Formula  Space group  Functional  Result
ZnTe grown at 570 °C (anion share 1) with Li at a doping level of 10^16 cm⁻³  -  HSE (33% exact exchange) defect energies in mass action  log10 of the hole concentration in cm⁻³ 16.53
Sr2PCl  I4_1/amd  r²SCAN+rVV10  V/N 29.1 Å^3/atom